DFT results

S_Al at the Σ5 (210)[001] STGB of CsCl-type RuAl, ground-state solute position, one solute per 1.19 nm² of boundary by r²SCAN → closest S-Ru separation at the solute atom 2.29 Å, closest S-Al separation at the solute atom 2.70 Å, S solute Voronoi volume 11.4 Å3
amorphous Si3N4 with 4.3 NH2 and 4.3 NH per nm², carrying the product of Ru(dmbd)(CO)3 → Ru(dmbd)(CO)2* + CO, reaction Ru(dmbd)(CO)2* + H2 → RuH(CO)2(dmbd·H)*, 1.16 nm² cell, gas at 10 Pa by transition-state theory on ωB97M-V//r2SCAN+rVV10 (remark: not checked against measurements; a higher saddle may lie on the way; its edge-sharing tetrahedra may be unusually reactive; one patch of a glass that a learned potential made; the product can fall back, so it assumes a further step that takes 1 s; the slab has a lower form) → log10 of the net rate per site in s⁻¹ at 150 °C, ignoring competing reactions -12.6, log10 of the net rate per site in s⁻¹ at 250 °C, ignoring competing reactions -12.2, log10 of the net rate per site in s⁻¹ at 350 °C, ignoring competing reactions -12.0, log10 of the net rate per site in s⁻¹ at 450 °C, ignoring competing reactions -11.8